Compound; Symmetry; System; Method; Remark; Result
amorphous indium gallium zinc oxide with an atomic ratio of In:Ga:Zn = 10:1:1; -; "O atom (bonded to 2 In and 1 Zn; 3.65 Å from the defect) at interstitial H (charge +1; as a hydroxyl; nearest metals In at 2.7 Å, In at 2.7 Å, In at 2.8 Å, In at 2.8 Å and In at 2.9 Å)"; DFT (r2SCAN); "such values missed their lab check; a learned potential made the glass"; "oxygen-17 quadrupolar coupling C_Q 3.98 MHz; asymmetry parameter of the nuclear quadrupole interaction 0.45"
Ge(100)-(2×1), with one H on each dimer atom; -; "band of the antisymmetric C-H stretch of CH3 bonded to N (the lower in wavenumber of 2 such; 9 modes per cell) at the reacting site after the step Ge-H* + Hf(NMe2)4 → Ge-Hf(NMe2)3* + HNMe2, 1.3 nm² cell"; rev-vdW-DF2; "not checked against measurements; the product may have lower forms"; out-of-plane IR intensity per cell 110 km/mol
bare Cu(111) surface; -; Hf atom (bonded to 4 F, and to 2 Cu of the surface) of intact adsorbed HfF4, coverage 1.14 × 10¹⁴ cm⁻²; PBEsol ΔSCF on r²SCAN+rVV10 geometries; "its lab check passed, but had no case like this; its calibration, in a metal, may not carry over; less sure for a transition metal in a compound"; Hf 4f7/2 core-level binding energy relative to EF (calibrated against one experimental peak) 16.27 eV
the gas-phase reaction TiF4 → TiF3 + F; -; -; a collision-limit estimate on ωB97M-V//PBE0-D3(BJ) with Lindemann falloff; not checked against measurements; log10 of the upper-bound rate coefficient in s⁻¹ (300 °C, 100 Pa N2 buffer gas) -32.2
Si; -; Fe substitutional (Fe(Si)), charge 0, spin 2, about Cs symmetry, nucleus: Si with 4 Si at 2.34 to 2.36 Å, 3.92 Å from the atom with the most spin, mean of 3 alike; r²SCAN on HSE06 geometries; -; site spin magnetisation (Voronoi-cell integration) 0.028 electrons
amorphous HfF4; -; ligand transfer F* + SiCl4 → Cl* + SiFCl3, which hands Cl to a top Hf atom (originally bonded to 6 F), 1.39 nm² cell; RPBE//r²SCAN+rVV10; "r2SCAN+rVV10 missed its lab check on barriers; one site of one small amorphous model"; "activation barrier relative to the adsorbed state 1.03 eV; transition-state energy relative to the separated reactants 1.35 eV; backward barrier from the adsorbed product state 0.86 eV; overall energy barrier, desorption included (largest energy rise from any state to any later state) 1.35 eV"
free-standing fluorite (Fm-3m) CeO2(110) slab with 12 cation layers; -; nothing adsorbed on either face; r²SCAN+rVV10; not checked against measurements; "interlayer separation Δz between cation planes 1 and 2 (plane 1 at the surface, two-face average) 1.661 Å; interlayer separation Δz between cation planes 2 and 3 (plane 1 at the surface, two-face average) 2.046 Å; interlayer separation Δz between cation planes 3 and 4 (plane 1 at the surface, two-face average) 1.865 Å; interlayer separation Δz between cation planes 4 and 5 (plane 1 at the surface, two-face average) 1.943 Å; interlayer separation Δz between cation planes 5 and 6 (plane 1 at the surface, two-face average) 1.905 Å; interlayer separation Δz between cation planes 6 and 7 (plane 1 at the surface, two-face average) 1.927 Å"
MgCp2 adsorbed on bare bixbyite In2O3(111); -; coverage 0.56 × 10¹⁴ cm⁻², molecular state; r²SCAN+rVV10; partly dissociated, with a bond stretched by over 18%; "sum of the net atomic Bader charges over the adsorbate 0.23 e; shift in the local vacuum level above the surface upon adsorption -0.02 eV"
ferroelectric Pca2_1 Hf0.5Zr0.5O2(001) film sandwiched between Mo(110) electrodes under short-circuit conditions; -; 8 cation planes thick, ordered alloy, bcc Mo strained to fit the film, abrupt single-domain model, polarization counted from cubic fluorite, polarized from bottom to top, with one O vacancy between cation planes 4 and 5 from the bottom, on a site that is fourfold in the bulk, one per 79 Å², neutral cell, planes counted from the interface that the polarization points away from; r²SCAN+rVV10; not checked against measurements; "PDOS of cation plane 7 at the Fermi level 0.0086 per eV per cation; PDOS of cation plane 8 at the Fermi level 0.17 per eV per cation"
the gas-phase reaction Ru(EtCp)Et(CO)2 → Ru(EtCp)Et(CO) + CO; -; -; ωB97M(2)//PBE0-D3(BJ); this method missed its lab check; DH_298 (bond dissociation enthalpy) 142.9 kJ mol⁻¹
amorphous gallium-zinc oxide (1:2 Ga:Zn); -; "Zn atom (neighbours O at 1.88, 1.95, 2.03 and 2.07 Å; H at 1.92 Å; nearest metal Zn at 2.81 Å; 1.92 Å from the defect) at interstitial H (charge 0; as H on metal; nearest metals Zn at 1.7 Å, Zn at 1.9 Å, Zn at 2.9 Å, Zn at 3.0 Å and Ga at 3.1 Å)"; DFT (r2SCAN); "a learned potential made the glass; the isotropic part lacks core polarization; this form is never the stable one in HSE06"; "⁶⁷Zn isotropic hyperfine parameter A_iso -32.9 MHz; smallest-magnitude ⁶⁷Zn A-tensor principal component -20.3 MHz; ⁶⁷Zn HFC tensor principal value of intermediate magnitude -34.6 MHz; ⁶⁷Zn hyperfine tensor eigenvalue of greatest magnitude -43.7 MHz"
cyclo[CH(SiI2)CHCHCHCH] adsorbed on Ni/Si-terminated NiSi(010) (axes b < a < c); -; -; rev-vdW-DF2; "this method missed its lab check; a bond is so stretched that an adsorbate may be little more than its pieces"; formation energy referenced to gas-phase HI, SiH4, CH4 and H2 1.22 eV
BC/Mo(110); -; -; optB88-vdW//rev-vdW-DF2; the same calculation in rev-vdW-DF2 missed its lab check; energy of formation from BH3(g), CH4(g) and H2(g) -0.41 eV
low-density a-InGaZnO4 model with ρ = 5.53 g·cm⁻³; -; "In atom (neighbours O at 2.03, 2.08, 2.18 and 2.23 Å; H at 1.94 Å; nearest metal In at 3.06 Å; 1.94 Å from the defect) at an O vacancy holding one H (charge +1; as H on metal; the missing O was bonded to 4 In; nearest metals In at 2.2 Å, In at 2.3 Å, In at 2.5 Å, In at 2.5 Å and Ga at 3.5 Å)"; DFT (r2SCAN); "not checked against measurements; a learned potential made the glass; without the cell's charged background, about 0.2 eV higher per unit of positive charge; with the core hole its sign may differ"; "initial-state chemical shift of the In 1s binding energy from its mean in the defect-free film 0.64 eV; In 1s binding energy shift without final-state effects, relative to the same atom in the absence of the defect 0.41 eV"
hydroxylated α-cristobalite SiO2(101) surface with a single-silanol density of 4.9 OH/nm²; -; "etch step (*O)3SiF + HF(g) + H2O(g) → (*O)2SiF2 + *OH + H2O(g) (HF breaking the Si-O back bond, with H2O as the proton's relay; biaxially strained by +4%), simulation cell with a 1.76 nm² cross-section parallel to the surface"; r²SCAN+rVV10; -; "Bader atomic charge of the reacting silicon atom in the transition-state structure 3.38 e; Bader atomic charge of the reacting fluorine atom in the transition-state structure -0.85 e"
WO3(001) (monoclinic, clean surface); -; ordered monolayer of the sulfonic acid C8H18O3S (R-SO3H → RSO3* + H*, R = octyl, H* on a surface anion); optB88-vdW on rev-vdW-DF2 geometries; "not checked against measurements; a small difference, which magnifies errors; at one density or more, protons moved, so the layer isn't quite the equation's product"; ΔE per added molecule (1.84 → 3.69 molecules/nm², ΔE < 0 favorable) -2.3 eV
electron-impact cracking of SiH2(OH) gas to SiH(OH)⁺ + H + 2e⁻; -; -; B2GP-PLYP-D3(BJ)//ωB97X-D3(BJ); not checked against measurements; 0 K thermochemical threshold energy 10.96 eV
Si3Ge (P-4m2) containing 1.5×10²¹ As atoms/cm³ in place of 4.17% of the Si atoms; -; ordered alloy, periodic array of neutral dopants, site beside 2 Si and 2 Ge, at the undoped r2SCAN lattice, site symmetry mm2, no spin-orbit coupling; TASK on r²SCAN geometries; "not checked against measurements; another form is close in energy, and other methods may prefer it"; free-electron density normalized to the dopant density (n/N_dop) 1
amorphous In-Ga-Zn oxide (In:Ga:Zn = 3:1:1); -; "O atom (bonded to 4 In; 2.49 Å from the defect) at an O vacancy (charge +2; the missing O was bonded to 4 In; nearest metals In at 2.3 Å, In at 2.4 Å, In at 2.5 Å, In at 2.6 Å and In at 3.6 Å)"; DFT (r2SCAN); "not checked against measurements; a learned potential made the glass; without the cell's charged background, about 0.2 eV higher per unit of positive charge; with the core hole its sign may differ"; "initial-state chemical shift of the O 1s binding energy from its mean in the defect-free film 0.21 eV; O 1s binding energy shift without final-state effects, relative to the same atom in the absence of the defect 0.53 eV"
aqueous cleavage of the Si-O bond of Si(OH)3-OSiH3 (a cluster model of SiO2) by water (helped by acetic acid); -; 3 additional explicit water molecules, 1 M etchant, associative mechanism; r²SCAN-D4/SMD//B3LYP-D4; this method missed its lab check; "free energy of the pre-reaction complex with respect to the isolated reactants at 25 °C 4.9 kJ mol⁻¹; Gibbs energy of activation Δ‡G for TS1 measured from the isolated reactants (formation of the Si-O bond, 25 °C) 58.8 kJ mol⁻¹; free energy of intermediate 1 (adduct) at 25 °C with respect to the separated reactants 51.1 kJ mol⁻¹; Gibbs energy ΔG of transition state 2 (transfer of hydrogen) relative to the infinitely separated reactants at 25 °C 58.7 kJ mol⁻¹; Gibbs free energy change from the separated reactants to the second intermediate, an adduct, at 25 °C 63.0 kJ mol⁻¹; relative free energy ΔG of the adduct INT3 at 25 °C with the separated reactants as reference 65.7 kJ mol⁻¹"
Pt2 Sc1 Si1; Cmcm, No. 63; r2SCAN-optimized geometry with lattice parameters a < c < b; LAK; -; "ρλ along the a axis at constant λ 13.1 ×10⁻¹⁶ Ω m²; resistivity–mean free path product for transport along b, constant-λ approximation 34.2 ×10⁻¹⁶ Ω m²; ρλ along the c axis at constant λ 34.3 ×10⁻¹⁶ Ω m²; ρλ (constant λ, from direction-averaged σ) 22.3 ×10⁻¹⁶ Ω m²"
β-Si3N4(0001) with 6.0 NH2 and 6.0 NH per nm²; -; "band of the Mo-N stretch of N bonded to Mo and Si (mixed with the twist of NH2 bonded to two Si; one mode per cell) at the reacting site before the step N-MoCl4* + NH3 → N-MoCl3(NH2)* + HCl (earlier: MoCl5 binds at N-H and loses Cl as HCl; one surface proton had also moved), 1.5 nm² cell"; rev-vdW-DF2; not checked against measurements; out-of-plane IR intensity per cell 180 km/mol
Ga(CH2)(CH3)2 + HCl abstraction channel of the gas-phase Cl + Ga(CH3)3 reaction; -; -; ωB97M-V//ωB97X-D3(BJ); "this method missed its lab check on activation energies; the saddle lies below the separated products"; activation enthalpy at 298 K relative to the separated reactants on the doublet surface -27.0 kJ mol⁻¹
InMe3 adsorbed on hydroxylated monoclinic ZrO2(-111), with 4.5 bridging OH per nm²; -; coverage 0.75 × 10¹⁴ cm⁻², molecular state; r²SCAN+rVV10; a bond of the surface opens; "sum of the net atomic Bader charges over the adsorbate -0.01 e; shift in the local vacuum level above the surface upon adsorption 0.29 eV"
perovskite SrTiO3 with 1 Si for Ti in 4 formula units; -; stress-free, space group P4/m; DFT-PBEsol; not checked against measurements; "lowest optical phonon frequency ω(Γ) for the 20-atom cell with no LO-TO correction 93 cm^-1; highest Γ-point optical phonon frequency (20-atom cell, without LO-TO splitting) 846 cm^-1"
elementary step Me-amd_ads + HCOOH_ads → HMe-amd_ads + HCOO_ads on the (111) facet of Rh; -; HMe-amd: N,N'-dimethylacetamidine, Me-amd: N,N'-dimethylacetamidinate; harmonic transition-state theory on r²SCAN+rVV10//rev-vdW-DF2; "the same calculation in rev-vdW-DF2 missed its lab check on barriers; the slab's lower magnetic state isn't used"; "lg(kf/s⁻¹) at 200 °C, site-normalised, unit coverages 10.0; lg(kf/s⁻¹) at 300 °C, site-normalised, unit coverages 10.3; lg(kf/s⁻¹) at 400 °C, site-normalised, unit coverages 10.5; log10 of the backward rate constant in site⁻¹ s⁻¹ at 300 °C and unit coverages 6.8"
bare Ru(0001) surface relative to the AlN(0001) surface with NH2 on three quarters of its outermost Al atoms and NH3 on the remainder; -; initial uptake of tricarbonyl(2,3-dimethylbutadiene)ruthenium with no inhibitor, precursor pressure at the surface 10 Pa; transition-state theory on optB88-vdW//r²SCAN+rVV10 (no better than guessing on published processes); "r2SCAN+rVV10 missed its lab check on sticking probabilities; first steps on ideal surfaces, not a film's selectivity; this approach missed its lab check on selectivity; uptake on AlN may be too low; uptake on Ru(0001) may be too high"; "log10 of the ratio of the uptake rate on Ru(0001) to that on AlN at 150 °C 16.2; log10 of the ratio of the uptake rate on Ru(0001) to that on AlN at 250 °C 13.8; log10 of the ratio of the uptake rate on Ru(0001) to that on AlN at 350 °C 12.2"
model native oxide of Cu: Cu2O(100), bridging OH coverage 5.6 per nm²; -; "reaction Mo(NMe2)4 → Mo(NMe2)3* + NMe2* (with further changes of bonds; Mo(NMe2)4 = tetrakis(dimethylamido)molybdenum), cell footprint 1.43 nm²"; rev-vdW-DF2//r²SCAN+rVV10; "r2SCAN+rVV10 missed its lab check on barriers; a lower path may exist; its electronic state is in doubt"; "activation energy from the adsorbed state 0.82 eV; transition-state energy relative to the separated reactants -0.05 eV"
InN; P63mc; interstitial Cu at the I1 stacking fault on (0001), charge +1; HSE06 on r²SCAN geometries; not checked against measurements; minimum segregation energy over sites in the planar fault, for the side of the polar fault on which the defect has the lower energy, negative if bound to the fault -0.160 eV
gas-phase reaction InMe → In + Me; -; -; a collision-limit estimate on ωB97M-V//PBE0-D3(BJ); "not checked against measurements; spin-orbit coupling is treated only roughly"; "log10 k∞ (s⁻¹), upper bound, 200 °C -8.3; log10 k∞ (s⁻¹), upper bound, 300 °C -4.1; log10 k∞ (s⁻¹), upper bound, 400 °C -1.2"
NH2/OH/NH-terminated amorphous Si2N2O (1.7, 3.4 and 3.4 groups/nm², respectively); -; reaction O-H* + PCl3 → O-PCl2* + HCl, surface cell area 1.18 nm², p = 10 Pa; transition-state theory on ωB97M-V//r²SCAN+rVV10; "r2SCAN+rVV10 missed its lab check on sticking probabilities; its edge-sharing tetrahedra may be unusually reactive; one patch of a glass that a learned potential made; the slab has a lower form; with estimated vibrations"; decadic logarithm of the rate coefficient in s⁻¹ for reaction out of the adsorbed state at 250 °C -0.5
gas-phase ionizing electron–C6F12O collision yielding F + CF3CF2C(O)C(CF3)2⁺ + 2e with the ion in a rearranged structure; -; parent molecule: perfluoro(2-methyl-3-pentanone); PBE0-D3(BJ)//ωB97X-D3(BJ); -; 0 K thermochemical threshold energy 12.47 eV